PBEsol gives tetragonal AgAuZnSiTe4 (space group I-4, no. 82) a formation energy from the elements of -0.08 eV/atom.
r2SCAN gives orthorhombic CaInGa2 (space group Cmcm, no. 63) a formation energy from the elements of -0.40 eV/atom.
PBEsol predicts that orthorhombic ZrTiGe2O8 (space group Immm, no. 71) has a formation energy from the elements of -2.47 eV/atom.
rSCAN gives monoclinic Cu2CdSnSeSTe2 (space group Cm, no. 8) (remark: doubtful: it includes the strain energy of another functional's geometry) a formation energy from the elements of -0.35 eV/atom.
PBEsol gives rhombohedral NiMn (space group R-3m, no. 166) a formation energy from the elements of 0.00 eV/atom.
rVV10 predicts that tetragonal Sc3OsRuAu (space group I4/mmm, no. 139) (remark: doubtful: it includes the strain energy of another functional's geometry) has a formation energy from the elements of -0.66 eV/atom.
revTPSS predicts that tetragonal Mg4PdAl (space group I422, no. 97) (remark: doubtful: it includes the strain energy of another functional's geometry) has a formation energy from the elements of -0.27 eV/atom.
LDA gives trigonal Ta4Al2CN (space group P-3m1, no. 164) a formation energy from the elements of -0.71 eV/atom.